CsRuCl6 [R-3m]
functional: r²SCAN+rVV10 shifted to the HSE06 gap
RI (long-wavelength limit): 2.28
ε$_{∞}$: 5.20
real part of the complex refractive index at 589 nm: 3.80
zero-frequency electronic birefringence Δn(0): 0.034
589 nm birefringence: 0.329
E$_{onset}$ (direct absorption, α = 1/μm): 1.84 eV

orthorhombic intermetallic Hf$_{4}$Fe$_{3}$Ni [Pmmm]
functional: r2SCAN
per-atom electron population of the occupied Hf(5d) states: 3.1
centre of gravity of the occupied Hf 5d states with respect to the Fermi energy: -2.41 eV
per-atom electron population of the occupied Fe(3d) states: 6.9
centre of gravity of the occupied Fe 3d states with respect to the Fermi energy: -1.57 eV
per-atom electron population of the occupied Ni(3d) states: 8.8
centre of gravity of the occupied Ni 3d states with respect to the Fermi energy: -2.58 eV

tetragonal lanthanum manganese cobalt germanide (LaMnCoGe$_{2}$) [I-4m2]
functional: r2SCAN
ħω_p: 0.79 eV
√⟨v_F²⟩: 1.73 ×10⁵ m/s
figure of merit ρ$_{0λ}$: 171 ×10⁻¹⁶ Ω m²
plasma frequency along the direction where it is lowest: 0.55 eV
largest principal plasma frequency: 1.12 eV
ρ$_{0λ}$ along the best axis: 107 ×10⁻¹⁶ Ω m²

tetragonal intermetallic Ti$_{3}$Cu$_{4}$In [P4/mmm]
functional: r2SCAN
formation energy per atom: -0.10 eV/atom

tetragonal tantalum niobium boride (Ta$_{2}$NbB$_{2}$) [P4/mbm]
functional: r2SCAN
magnitude of the Nb quadrupole coupling constant: 12.9 MHz
highest nuclear quadrupole resonance frequency of niobium: 2.16 MHz
electric field gradient (EFG) V$_{zz}$ at boron nuclei: -0.24 ×10²¹ V/m²
asymmetry parameter η of the B EFG tensor: 0.20
magnitude of the B quadrupole coupling constant: 0.233 MHz
highest nuclear quadrupole resonance frequency of boron: 0.117 MHz

monoclinic cesium barium thorium selenide (Cs$_{2}$BaThSe$_{4}$) [P2/m]
functional: HSE06
computed VBM–CBM gap: 2.61 eV

Cs2ReBr2Cl4 [I4/mmm]
functional: r²SCAN+rVV10
magnitude of the Re spin magnetic moment with spin-orbit coupling: 1.79 μB

monoclinic TeSe$_{4}$ [Cc]
functional: r²SCAN+rVV10
remark: elastically unstable
44 component of the elastic stiffness tensor in Voigt notation: 5.3 GPa
55 component of the elastic stiffness tensor in Voigt notation: 9.1 GPa
66 component of the elastic stiffness tensor in Voigt notation: 0.3 GPa
15 component of the elastic stiffness tensor in Voigt notation: -1.4 GPa
25 component of the elastic stiffness tensor in Voigt notation: -2.5 GPa
35 component of the elastic stiffness tensor in Voigt notation: -8.8 GPa